DFT results

crystal  symmetry  case  experiment  method  result
B20 PtAl  P2$_1$3, no. 198  (110) face, t$_{film}$ = 10.3 Å  -  GGA-PBEsol  mean nearest-neighbour distance 2.529 Å; slab thickness d between the centres of the outermost atoms 9.530 Å; shortest interatomic distance 2.502 Å
rhombohedral BaCO$_3$ (barium carbonate)  R3m, no. 160  (11$\bar{2}$0) face, t$_{film}$ = 10.8 Å  -  GGA-PBE  ionization potential 5.10 eV
SnSi4C5  Cm  -  -  GGA-PBE  lattice parameter a 10.59 Å; unit cell dimension b 3.186 Å; c-axis length 7.830 Å; mass density 4.203 g/cm^3; mean nearest-neighbour distance 1.915 Å; average nearest-neighbor distance around Sn (CN = 4) 2.145 Å
bcc potassium metal  -  (001) face, t$_{film}$ = 10.4 Å  K (bcc, Im-3m): mean surface energy 0.149 J/m²  DFT-LDA  surface energy γ 0.28 J/m²